Relaxed structures from a DFT study of Te on Ge's site at the 30° Shockley partial in Ge (Fd-3m)

They can include metastable forms and reference structures, such as a clean host or a free molecule. Learned potentials proposed many of the starting structures, and made any amorphous part.

The defect in the perfect supercell (Ge575Te), relaxed in r2SCAN:
576
Lattice="20.8635 -19.6703 0 20.8635 19.6703 0 0 0 16.0607" pbc="T T T"
Ge 20.863 -19.664 0.001
Ge 20.861 -17.206 0.001
Ge 23.179 -16.391 0.002
Ge 16.225 -13.929 0.001
Ge 23.177 -13.933 0.002
Ge 18.543 -13.11 0.001
Ge 25.493 -13.116 0.002
Ge 11.59 -10.652 0.001
Ge 18.543 -10.653 0.001
Ge 25.487 -10.656 0.005
Ge 13.908 -9.833 0.001
Ge 20.861 -9.834 0.001
Ge 27.804 -9.843 0.003
Ge 13.908 -7.375 0.001
Ge 20.861 -7.377 0
Ge 27.788 -7.379 0.011
Ge 9.272 -6.554 0.001
Ge 16.226 -6.556 0.001
Ge 23.177 -6.554 0.001
Ge 9.272 -4.097 0.001
Ge 16.227 -4.098 0.001
Ge 23.182 -4.096 0.001
Ge 30.162 -4.046 0.004
Ge 4.635 -3.277 0.001
Ge 11.59 -3.279 0.001
Ge 18.546 -3.281 0.001
Ge 25.499 -3.275 0.001
Ge 4.634 -0.819 0.001
Ge 11.591 -0.821 0.001
Ge 18.548 -0.823 0.001
Ge 25.503 -0.816 0.001
Ge 32.449 -0.814 0.007
Ge 6.953 -0.002 0.001
Ge 13.909 -0.002 0
Ge 20.865 -0.001 0.001
Ge 27.82 0.005 0
Ge 6.951 2.455 0.001
Ge 13.91 2.456 0
Ge 20.866 2.457 0.001
Ge 27.819 2.463 0.001
Ge 34.771 2.463 0.001
Ge 9.271 3.272 0.002
Ge 16.23 3.269 -0.001
Ge 23.183 3.279 0.001
Ge 30.137 3.285 0
Ge 37.089 3.284 0
Ge 9.269 5.729 0.001
Ge 16.232 5.726 0.001
Ge 23.184 5.737 0.001
Ge 30.135 5.743 0.001
Ge 11.589 6.553 0.003
Ge 18.548 6.552 0.002
Ge 25.501 6.56 0.001
Ge 32.453 6.561 0
Ge 11.588 9.015 0.005
Ge 18.551 9.011 0.005
Ge 25.501 9.018 0.001
Ge 20.867 9.836 0.001
Ge 27.818 9.839 0
Ge 20.867 12.294 0
Ge 27.818 12.297 0
Ge 23.184 13.116 0
Ge 16.3 13.168 0.013
Ge 23.18 15.575 0.001
Ge 18.544 16.405 -0.001
Ge 30.086 -6.501 0.056
Ge 13.946 9.754 0.062
Ge 14.067 12.206 0.268
Ge 19.701 -16.39 2.009
Ge 19.7 -13.932 2.009
Ge 26.655 -13.935 2.009
Ge 15.066 -13.109 2.008
Ge 22.018 -13.113 2.01
Ge 15.066 -10.652 2.009
Ge 22.015 -10.655 2.01
Ge 28.97 -10.658 2.009
Ge 10.431 -9.832 2.008
Ge 17.384 -9.833 2.008
Ge 24.331 -9.835 2.012
Ge 10.432 -7.374 2.008
Ge 17.385 -7.375 2.008
Ge 24.326 -7.376 2.013
Ge 31.29 -7.386 2.014
Ge 12.749 -6.555 2.008
Ge 19.703 -6.558 2.008
Ge 26.64 -6.553 2.019
Ge 5.794 -4.096 2.008
Ge 12.75 -4.098 2.008
Ge 19.706 -4.101 2.007
Ge 26.661 -4.093 2.008
Ge 33.596 -4.045 1.985
Ge 8.113 -3.278 2.008
Ge 15.068 -3.279 2.008
Ge 22.023 -3.278 2.008
Ge 28.978 -3.264 2.008
Ge 35.93 -3.271 2.007
Ge 1.158 -0.817 2.008
Ge 8.112 -0.821 2.009
Ge 15.069 -0.822 2.008
Ge 22.025 -0.82 2.008
Ge 28.978 -0.806 2.012
Ge 35.927 -0.811 2.004
Ge 3.476 0.001 2.009
Ge 10.431 -0.004 2.009
Ge 17.388 -0.005 2.007
Ge 24.342 0.001 2.008
Ge 31.294 0.019 2.008
Ge 38.246 0.005 2.007
Ge 3.475 2.459 2.009
Ge 10.431 2.453 2.01
Ge 17.39 2.452 2.008
Ge 24.343 2.46 2.008
Ge 31.291 2.474 2.014
Ge 38.246 2.463 2.008
Ge 5.793 3.277 2.009
Ge 12.749 3.271 2.009
Ge 19.706 3.275 2.008
Ge 26.66 3.282 2.008
Ge 33.611 3.285 2.008
Ge 12.751 5.728 2.01
Ge 19.708 5.734 2.009
Ge 26.66 5.74 2.008
Ge 33.612 5.742 2.009
Ge 15.084 6.504 2.032
Ge 8.111 6.553 2.008
Ge 22.025 6.557 2.008
Ge 28.977 6.563 2.008
Ge 22.026 9.015 2.009
Ge 28.977 9.02 2.007
Ge 10.427 9.825 2.013
Ge 17.397 9.827 2.016
Ge 24.343 9.838 2.008
Ge 17.411 12.291 2.025
Ge 24.342 12.296 2.008
Ge 19.724 13.117 2.016
Ge 26.659 13.117 2.007
Ge 19.703 15.577 2.006
Ge 22.021 16.395 2.009
Ge 33.588 -6.501 2.068
Ge 15.101 8.946 2.056
Ge 20.861 -19.668 4.016
Ge 20.861 -17.209 4.016
Ge 23.179 -16.391 4.016
Ge 16.224 -13.93 4.016
Ge 23.179 -13.933 4.016
Ge 18.542 -13.111 4.016
Ge 25.497 -13.113 4.016
Ge 11.589 -10.651 4.016
Ge 18.541 -10.653 4.017
Ge 25.496 -10.655 4.016
Ge 13.907 -9.832 4.016
Ge 20.858 -9.835 4.017
Ge 27.814 -9.834 4.017
Ge 13.907 -7.375 4.016
Ge 20.858 -7.377 4.018
Ge 27.815 -7.376 4.016
Ge 9.273 -6.554 4.015
Ge 16.225 -6.556 4.015
Ge 23.173 -6.554 4.02
Ge 30.132 -6.548 4.017
Ge 9.272 -4.097 4.016
Ge 16.227 -4.099 4.015
Ge 23.181 -4.096 4.016
Ge 30.137 -4.088 4.014
Ge 37.09 -4.09 4.015
Ge 4.637 -3.275 4.016
Ge 11.591 -3.279 4.016
Ge 18.546 -3.283 4.014
Ge 25.499 -3.275 4.015
Ge 32.453 -3.264 4.015
Ge 4.636 -0.818 4.016
Ge 11.591 -0.822 4.016
Ge 18.549 -0.827 4.013
Ge 25.5 -0.816 4.016
Ge 32.449 -0.805 4.016
Ge 39.406 -0.815 4.015
Ge 6.954 0 4.016
Ge 13.909 -0.005 4.016
Ge 20.865 -0.002 4.015
Ge 27.816 0.008 4.017
Ge 34.77 0.006 4.014
Ge 6.954 2.459 4.016
Ge 13.911 2.452 4.017
Ge 20.867 2.456 4.015
Ge 27.818 2.466 4.018
Ge 34.769 2.464 4.016
Ge 9.272 3.276 4.016
Ge 16.235 3.254 4.025
Ge 23.183 3.279 4.015
Ge 30.133 3.294 4.018
Ge 37.088 3.282 4.016
Ge 9.272 5.735 4.016
Ge 16.243 5.706 4.034
Ge 23.185 5.737 4.015
Ge 30.132 5.749 4.019
Ge 11.592 6.552 4.016
Ge 18.552 6.552 4.018
Ge 25.501 6.56 4.015
Ge 32.452 6.562 4.016
Ge 11.593 9.011 4.019
Ge 18.558 9.012 4.021
Ge 25.503 9.018 4.015
Ge 13.914 9.826 4.019
Ge 20.874 9.835 4.02
Ge 27.819 9.841 4.014
Ge 13.916 12.291 4.032
Ge 20.876 12.294 4.023
Ge 27.819 12.298 4.014
Ge 16.232 13.122 4.019
Ge 23.191 13.117 4.019
Ge 23.182 15.576 4.016
Ge 18.545 16.396 4.016
Ge 19.701 -16.39 6.023
Ge 19.701 -13.932 6.023
Ge 26.657 -13.933 6.023
Ge 15.065 -13.11 6.023
Ge 22.02 -13.113 6.023
Ge 15.065 -10.652 6.023
Ge 22.019 -10.655 6.023
Ge 28.976 -10.656 6.023
Ge 10.431 -9.831 6.023
Ge 17.382 -9.833 6.024
Ge 24.337 -9.834 6.023
Ge 10.431 -7.374 6.024
Ge 17.381 -7.375 6.024
Ge 24.338 -7.376 6.023
Ge 31.293 -7.376 6.023
Ge 12.749 -6.556 6.023
Ge 19.698 -6.557 6.023
Ge 26.656 -6.553 6.023
Ge 33.611 -6.552 6.024
Ge 5.796 -4.095 6.024
Ge 12.75 -4.099 6.023
Ge 19.704 -4.099 6.024
Ge 26.659 -4.094 6.023
Ge 33.612 -4.09 6.023
Ge 8.114 -3.277 6.024
Ge 15.068 -3.281 6.023
Ge 22.022 -3.277 6.024
Ge 28.976 -3.273 6.023
Ge 35.931 -3.273 6.023
Ge 1.157 -0.817 6.024
Ge 8.114 -0.819 6.024
Ge 15.07 -0.824 6.023
Ge 22.023 -0.819 6.023
Ge 28.976 -0.813 6.023
Ge 35.928 -0.814 6.023
Ge 3.476 0.002 6.023
Ge 10.432 -0.001 6.024
Ge 17.392 -0.018 6.024
Ge 24.34 0.002 6.024
Ge 31.292 0.013 6.023
Ge 38.247 0.003 6.023
Ge 17.398 2.433 6.024
Ge 3.475 2.46 6.023
Ge 10.432 2.457 6.023
Ge 24.342 2.461 6.023
Ge 31.291 2.471 6.023
Ge 38.247 2.462 6.023
Ge 5.794 3.279 6.023
Ge 12.751 3.273 6.023
Ge 19.709 3.273 6.024
Ge 26.657 3.285 6.023
Ge 33.611 3.284 6.023
Ge 12.752 5.731 6.023
Ge 19.713 5.733 6.023
Ge 26.659 5.743 6.024
Ge 33.611 5.742 6.023
Ge 15.072 6.549 6.023
Ge 8.112 6.555 6.023
Ge 22.029 6.555 6.024
Ge 28.973 6.57 6.023
Ge 15.073 9.011 6.023
Ge 22.034 9.014 6.024
Ge 28.975 9.025 6.023
Ge 10.43 9.836 6.023
Ge 17.391 9.834 6.023
Ge 24.348 9.838 6.024
Ge 17.392 12.293 6.023
Ge 24.35 12.296 6.024
Ge 19.709 13.117 6.024
Ge 26.665 13.118 6.024
Ge 19.705 15.576 6.024
Ge 22.023 16.395 6.024
Ge 20.861 -19.668 8.031
Ge 20.861 -17.209 8.031
Ge 23.179 -16.391 8.031
Ge 16.224 -13.93 8.03
Ge 23.179 -13.933 8.031
Ge 18.542 -13.111 8.03
Ge 25.497 -13.113 8.03
Ge 11.589 -10.651 8.031
Ge 18.541 -10.653 8.03
Ge 25.496 -10.655 8.03
Ge 13.907 -9.832 8.031
Ge 20.858 -9.834 8.029
Ge 27.814 -9.834 8.029
Ge 13.907 -7.375 8.031
Ge 20.858 -7.377 8.029
Ge 27.815 -7.376 8.03
Ge 9.273 -6.554 8.032
Ge 16.225 -6.556 8.032
Ge 23.174 -6.554 8.027
Ge 30.132 -6.548 8.029
Ge 9.272 -4.097 8.031
Ge 16.227 -4.099 8.031
Ge 23.181 -4.096 8.03
Ge 30.137 -4.088 8.032
Ge 37.09 -4.09 8.032
Ge 4.636 -3.275 8.031
Ge 11.591 -3.279 8.031
Ge 18.546 -3.283 8.033
Ge 25.5 -3.275 8.031
Ge 32.453 -3.263 8.031
Ge 4.636 -0.817 8.031
Ge 11.591 -0.822 8.03
Ge 18.549 -0.827 8.034
Ge 25.5 -0.816 8.03
Ge 32.448 -0.804 8.03
Ge 39.406 -0.815 8.032
Ge 6.954 0 8.031
Ge 13.91 -0.005 8.031
Ge 20.865 -0.002 8.032
Ge 27.816 0.008 8.029
Ge 34.77 0.006 8.032
Ge 6.954 2.459 8.03
Ge 13.911 2.452 8.03
Ge 20.867 2.456 8.032
Ge 27.817 2.466 8.029
Ge 34.769 2.464 8.031
Ge 9.272 3.276 8.031
Ge 16.235 3.254 8.022
Ge 23.184 3.279 8.032
Ge 30.132 3.294 8.028
Ge 37.088 3.282 8.031
Ge 9.272 5.735 8.03
Ge 16.242 5.706 8.014
Ge 23.185 5.737 8.032
Ge 30.132 5.749 8.028
Ge 11.592 6.552 8.03
Ge 18.551 6.552 8.029
Ge 25.501 6.56 8.032
Ge 32.452 6.563 8.031
Ge 11.593 9.011 8.027
Ge 18.558 9.012 8.026
Ge 25.503 9.018 8.033
Ge 13.913 9.826 8.028
Ge 20.873 9.835 8.028
Ge 27.819 9.841 8.033
Ge 13.917 12.291 8.015
Ge 20.876 12.294 8.024
Ge 27.819 12.298 8.033
Ge 16.233 13.122 8.028
Ge 23.19 13.117 8.029
Ge 23.182 15.576 8.031
Ge 18.545 16.396 8.031
Ge 19.701 -16.389 10.038
Ge 19.7 -13.932 10.038
Ge 26.656 -13.935 10.038
Ge 15.066 -13.109 10.038
Ge 22.018 -13.113 10.037
Ge 15.066 -10.652 10.038
Ge 22.015 -10.655 10.036
Ge 28.97 -10.658 10.037
Ge 10.431 -9.832 10.039
Ge 17.384 -9.833 10.038
Ge 24.331 -9.835 10.034
Ge 10.431 -7.374 10.039
Ge 17.385 -7.375 10.039
Ge 24.326 -7.376 10.034
Ge 31.29 -7.386 10.032
Ge 12.749 -6.555 10.039
Ge 19.703 -6.558 10.039
Ge 26.64 -6.553 10.028
Ge 33.587 -6.501 9.978
Ge 5.794 -4.096 10.039
Ge 12.75 -4.098 10.039
Ge 19.706 -4.101 10.04
Ge 26.661 -4.093 10.039
Ge 8.112 -3.278 10.039
Ge 15.068 -3.279 10.039
Ge 22.023 -3.278 10.039
Ge 28.978 -3.264 10.038
Ge 35.93 -3.271 10.039
Ge 1.158 -0.817 10.039
Ge 8.112 -0.821 10.038
Ge 15.069 -0.822 10.039
Ge 22.025 -0.82 10.039
Ge 28.978 -0.806 10.034
Ge 35.927 -0.811 10.043
Ge 3.476 0.001 10.038
Ge 10.431 -0.004 10.038
Ge 17.388 -0.005 10.039
Ge 24.342 0.001 10.039
Ge 31.294 0.019 10.038
Ge 38.246 0.005 10.04
Ge 3.475 2.459 10.038
Ge 10.431 2.453 10.037
Ge 17.39 2.452 10.039
Ge 24.343 2.46 10.039
Ge 31.291 2.474 10.032
Ge 38.246 2.463 10.039
Ge 5.793 3.277 10.038
Ge 12.749 3.27 10.038
Ge 19.706 3.275 10.039
Ge 26.66 3.282 10.039
Ge 33.611 3.285 10.039
Ge 12.751 5.728 10.036
Ge 19.708 5.734 10.038
Ge 26.66 5.74 10.039
Ge 33.612 5.742 10.038
Ge 15.084 6.505 10.016
Ge 8.111 6.553 10.038
Ge 22.025 6.557 10.039
Ge 28.977 6.563 10.039
Ge 15.101 8.947 9.992
Ge 22.026 9.015 10.038
Ge 28.977 9.02 10.04
Ge 10.427 9.825 10.033
Ge 17.397 9.827 10.031
Ge 24.343 9.838 10.039
Ge 17.412 12.291 10.021
Ge 24.342 12.296 10.039
Ge 19.724 13.117 10.031
Ge 26.659 13.117 10.039
Ge 19.702 15.577 10.04
Ge 22.021 16.395 10.039
Ge 33.596 -4.044 10.061
Ge 14.066 12.208 11.78
Ge 20.863 -19.664 12.046
Ge 20.861 -17.206 12.046
Ge 23.179 -16.391 12.045
Ge 16.226 -13.929 12.045
Ge 23.177 -13.933 12.045
Ge 18.543 -13.11 12.046
Ge 25.494 -13.116 12.044
Ge 11.59 -10.652 12.046
Ge 18.543 -10.652 12.046
Ge 25.487 -10.656 12.041
Ge 13.908 -9.833 12.046
Ge 20.861 -9.834 12.046
Ge 27.804 -9.842 12.043
Ge 13.908 -7.375 12.046
Ge 20.861 -7.377 12.047
Ge 27.788 -7.379 12.036
Ge 9.272 -6.554 12.046
Ge 16.226 -6.556 12.046
Ge 23.177 -6.554 12.046
Ge 30.087 -6.502 11.991
Ge 9.272 -4.097 12.046
Ge 16.227 -4.099 12.046
Ge 23.182 -4.096 12.046
Ge 30.162 -4.045 12.043
Ge 4.635 -3.277 12.046
Ge 11.59 -3.279 12.046
Ge 18.546 -3.281 12.046
Ge 25.499 -3.275 12.046
Ge 4.634 -0.82 12.046
Ge 11.591 -0.821 12.046
Ge 18.548 -0.823 12.046
Ge 25.503 -0.817 12.046
Ge 32.449 -0.813 12.038
Ge 39.41 -0.807 12.049
Ge 6.952 -0.002 12.046
Ge 13.909 -0.002 12.047
Ge 20.865 -0.001 12.046
Ge 27.82 0.005 12.046
Ge 6.951 2.455 12.045
Ge 13.91 2.456 12.047
Ge 20.866 2.457 12.046
Ge 27.819 2.463 12.046
Ge 34.771 2.463 12.045
Ge 9.271 3.271 12.044
Ge 16.23 3.27 12.048
Ge 23.183 3.279 12.046
Ge 30.137 3.285 12.046
Ge 37.089 3.284 12.047
Ge 9.268 5.728 12.045
Ge 16.232 5.726 12.045
Ge 23.184 5.737 12.046
Ge 30.135 5.742 12.046
Ge 11.588 6.553 12.043
Ge 18.548 6.552 12.045
Ge 25.501 6.56 12.046
Ge 32.453 6.561 12.046
Ge 11.588 9.015 12.041
Ge 18.551 9.011 12.042
Ge 25.501 9.018 12.047
Ge 13.945 9.755 11.986
Ge 20.867 9.836 12.046
Ge 27.818 9.839 12.047
Ge 20.867 12.294 12.047
Ge 27.818 12.297 12.046
Ge 23.184 13.116 12.047
Ge 16.3 13.169 12.033
Ge 23.18 15.574 12.046
Ge 18.544 16.406 12.048
Ge 37.08 -4.046 12.071
Ge 32.495 -3.264 12.121
Ge 34.767 0.007 12.052
Ge 19.706 -16.38 14.054
Ge 26.632 -13.961 14.054
Ge 19.706 -13.925 14.054
Ge 15.066 -13.11 14.054
Ge 22.023 -13.109 14.054
Ge 15.067 -10.653 14.054
Ge 22.021 -10.652 14.054
Ge 28.915 -10.721 14.053
Ge 10.431 -9.832 14.054
Ge 17.384 -9.833 14.054
Ge 24.337 -9.833 14.054
Ge 30.979 -7.463 14.054
Te 33.611 -7.495 14.054
Ge 10.431 -7.374 14.054
Ge 17.384 -7.376 14.054
Ge 24.336 -7.375 14.054
Ge 12.749 -6.556 14.054
Ge 19.702 -6.557 14.054
Ge 26.651 -6.549 14.054
Ge 33.614 -4.335 14.053
Ge 5.794 -4.096 14.054
Ge 12.75 -4.098 14.054
Ge 19.705 -4.099 14.054
Ge 26.66 -4.091 14.054
Ge 8.112 -3.277 14.054
Ge 15.068 -3.279 14.054
Ge 22.023 -3.278 14.054
Ge 28.977 -3.271 14.054
Ge 35.845 -3.265 14.054
Ge 1.153 -0.821 14.054
Ge 8.112 -0.82 14.054
Ge 15.069 -0.822 14.054
Ge 22.025 -0.819 14.054
Ge 28.983 -0.811 14.054
Ge 35.939 -0.814 14.053
Ge 3.47 -0.007 14.054
Ge 10.431 -0.001 14.054
Ge 17.388 -0.006 14.054
Ge 24.342 0.001 14.054
Ge 31.302 0.007 14.053
Ge 38.249 0.018 14.054
Ge 3.465 2.449 14.054
Ge 10.432 2.457 14.054
Ge 17.39 2.451 14.054
Ge 24.343 2.46 14.054
Ge 31.294 2.463 14.054
Ge 38.255 2.472 14.053
Ge 5.781 3.258 14.054
Ge 12.75 3.277 14.054
Ge 19.706 3.276 14.054
Ge 26.66 3.282 14.054
Ge 33.612 3.283 14.054
Ge 12.75 5.737 14.053
Ge 19.707 5.735 14.054
Ge 26.66 5.74 14.054
Ge 33.612 5.74 14.054
Ge 8.082 6.507 14.053
Ge 15.072 6.552 14.054
Ge 22.024 6.556 14.054
Ge 28.977 6.562 14.054
Ge 15.075 9.013 14.054
Ge 22.025 9.015 14.054
Ge 28.977 9.02 14.054
Ge 10.357 9.755 14.053
Ge 17.394 9.825 14.054
Ge 24.342 9.837 14.054
Ge 17.395 12.284 14.053
Ge 24.343 12.296 14.054
Ge 19.708 13.12 14.054
Ge 26.66 13.117 14.054
Ge 19.7 15.579 14.054
Ge 22.02 16.392 14.054
Ge 37.079 -4.046 16.036
Ge 32.496 -3.265 15.986
Ge 39.41 -0.807 16.059
Ge 34.768 0.006 16.054
